Simulation summary

* alpha-aluminium oxide, (Ge_Al–Hf_Al) defect complex, charge +1, spin 1/2, about C3 symmetry, nucleus: Ge with 3 O at 1.83 Å, part of the defect and with the most spin: DD-PBE0 on HSE06 geometries (remark: this charge is never the stable one; the isotropic part lacks core polarization) isotropic ⁷³Ge hyperfine constant -1111 MHz, ⁷³Ge anisotropic hf coupling A_aniso (A∥ = A_iso + 2A_aniso) -13.8 MHz
* amorphous In-Ga mixed oxide with a molar In-to-Ga ratio of 3:1, O atom (bonded to 2 In and 1 Ga at 1.86 to 2.16 Å), defect-free, quenched sample 7: LAK on r2SCAN geometries (remark: such values missed their lab check; a learned potential made the glass) ¹⁷O QCC (C_Q) 4.29 MHz
* amorphous In-Ga-Zn-O (In:Ga:Zn = 3:1:1), Zn atom (bonded to 5 O; 2.32 Å from the defect) at an O vacancy holding one H (charge +1; as H on metal; the missing O was bonded to 2 In, 1 Ga and 1 Zn; nearest metals Ga at 1.8 Å, Zn at 2.3 Å, In at 2.6 Å, In at 2.9 Å and In at 3.1 Å): HSE06 on r2SCAN geometries (remark: such values missed their lab check; a learned potential made the glass) ⁶⁷Zn quadrupole coupling C_Q (eQV_zz/h) 17.2 MHz
* perovskite SrZrO3 with 1 Y for Zr and 1 Nb for Zr in 8 formula units, lowest arrangement found, stress-free, space group P-1: GGA-PBEsol (remark: not checked against measurements) lowest Γ-point optical phonon frequency (40-atom cell, no LO-TO splitting) 63 cm^-1, frequency of the highest zone-center optical mode (40 atoms per cell, no LO/TO splitting) 774 cm^-1
* bare (0001) surface of hexagonal La2O3, band of the antisymmetric Mo-O stretch of O bonded to La and Mo (2 modes per cell) at the reacting site after the step MoO2Cl2 → MoO2Cl* + Cl*, 1.2 nm² cell: GGA-PBEsol (remark: such values missed their lab check in r2SCAN+rVV10; the product may have lower forms) harmonic band position averaged over modes with intensities as weights 817 cm^-1
* the gas-phase dissociative electron attachment e⁻ + GeH3(hmds) → GeH3 + hmds⁻, hmds: bis(trimethylsilyl)amido: ωB97M-V//ωB97X-D3(BJ) (remark: not checked against measurements) thermochemical reaction threshold ΔE(0 K) 1.17 eV
* wurtzite ZnO with Ce on 4.17% of the cation sites and compensating vacancies on 4.17% of the cation sites, stress-free, one quasi-random Zn44Ce2O48 cell: LDA (remark: the same calculation in HSE06 missed its lab check) calculated band gap (counting any defect levels) 1.04 eV
* initially bare Mo(110), then modified (added N: 7.2 per nm²), recoil ejection of N from the surface, kick along the outward normal to the N atom, which has 3 N-Mo bonds to the surface and is outermost, 0.84 nm² cell at 0 K, one trajectory after a recoil of 6.784 eV: r2SCAN molecular dynamics N height change z(5.86 fs) − z(0) 0.53 Å, N height change z(13.96 fs) − z(0) 1.05 Å, N height change z(27.21 fs) − z(0) 1.57 Å, N height change z(44.06 fs) − z(0) 2.01 Å, N height change z(69.32 fs) − z(0) 2.53 Å
* amorphous Al2O3 film on amorphous InGaZn4O7, O atom (bonded to 1 Al at 1.72 Å and 2 Zn at 1.89 to 1.90 Å; bonded to the added Zn; 0.3 Å into the amorphous InGaZn4O7 from the interface) at Zn on Al's site (charge -1; 0.2 Å into the amorphous InGaZn4O7 from the interface) in a stack: PBEsol ΔSCF on HSE06 geometries (remark: atoms' shifts narrowly missed their lab check; one small model of the interface) O 1s chemical shift from the average binding energy in the bulk-like region of the amorphous InGaZn4O7 in the absence of the defect -0.52 eV, O 1s ΔBE (initial-state part, ref. mean BE inside a-InGaZn4O7 without the defect) -1.35 eV, core-hole relaxation contribution to the O 1s chemical shift vs. the defect-free a-InGaZn4O7 interior average 0.83 eV
* rhombohedral lanthanum aluminum oxide (space group R-3c, rhombohedral), (Hf_Al–N_O) defect complex, in its lowest form at each charge: r²SCAN (remark: rough, as the host's stress is far from linear; not checked against measurements) minimum principal component of the elastic dipole tensor, charge state +2, Fermi level at the valence band maximum (positive for expansion) 10.6 eV, median eigenvalue of Pij for q = +2 and EF = Ev (positive = lattice expansion) 26.5 eV, maximum eigenvalue of the elastic dipole tensor Pij for q = +2 and EF = E_VBM (positive = expansive) 34.1 eV
* Ru(CH2CHCHCH2)(CO)3* + O* → Ru(CH2CHCHCH)(CO)3* + OH* over Ru(0001) at an O precoverage of 10.1 per nm², 1.59 nm² cell: optB88-vdW//rev-vdW-DF2 (remark: the same calculation in rev-vdW-DF2 missed its lab check on clean surfaces' barriers; the clean surface's cell may differ in width; it binds differently on the clean surface) transition-state energy relative to that on the clean surface, both referenced to the gas phase 2.40 eV
* bixbyite In2O3 (space group Ia-3), C on O's site next to Ti on In's site, charge +2, spin 1/2, on the In site with 6 O at a mean 2.19 Å, about C1 symmetry, nucleus: In with 5 O at 2.12 to 2.16 Å, 3.46 Å from the atom with the most spin: DD-PBE0 on HSE06 geometries (remark: the isotropic part lacks core polarization) A_iso(¹¹⁵In) 40.7 MHz, anisotropic ¹¹⁵In hyperfine interaction constant b (A∥ = a + 2b) 3.09 MHz
* 4H-carborundum (space group P63mc, hexagonal), Si antisite on the C site neighboring vanadium incorporated on the Si sublattice, 4H polytype, charge -1, spin 1, on the quasi-cubic site of C and the quasi-cubic site of Si, about C3v symmetry, nucleus: Si with 4 C at 1.84 to 1.89 Å, 3.18 Å from the atom with the most spin, mean of 6 alike: r2SCAN on HSE06 geometries Voronoi spin population of the atom 0.008 electrons
* layered hexagonal phase of GaN containing calcium at 16.7% and niobium at 8.33% of the cation sites, constrained to stay flat, stress-free, one quasi-random Ga36Ca8Nb4N48 cell: r2SCAN+rVV10 Q_Bader(Ga), mean 1.66 e, Q_Bader(Ca), mean 1.43 e, Q_Bader(Nb), mean 2.37 e, Q_Bader(N), mean -1.68 e
* hydroxylated α-cristobalite SiO2(101) (single silanols, 4.9 OH/nm²), gain peak (mostly the antisymmetric C-H stretch of CH3 bonded to N; the lower in wavenumber of 2 such) in the infrared difference spectrum (after less before, reacting groups only, field normal to the surface, 20 cm-1 line width) of the step Hf-O-H* + Hf(NMe2)4 → Hf-O-Hf(NMe2)3* + HNMe2 (earlier: HfCl4 binds at O-H and loses Cl as HCl, then H2O replaces the grafted group's Cl with OH, releasing HCl (three times)), 1.6 nm² cell: r2SCAN+rVV10 (remark: not checked against measurements; the product may have lower forms) increase in IIR per cell, reported as one line of the same peak amplitude 57 km/mol
* hydroxylated m-HfO2(-111) with 2.3 terminal and 2.3 bridging OH groups per nm², band of the Hf-F stretch of F bonded to Hf and W (mixed with the symmetric Hf-O stretch of OH bonded to two Hf; the higher in wavenumber of 2 such; 2 modes per cell) at the reacting site after the step O-H* + WF6 → O-WF5* + HF, 1.3 nm² cell: GGA-PBEsol (remark: such values missed their lab check in r2SCAN+rVV10; other bonds also changed, which the equation doesn't show; the product may have lower forms; less sure, as it couples to atoms that were held) harmonic band position averaged over modes with intensities as weights 482 cm^-1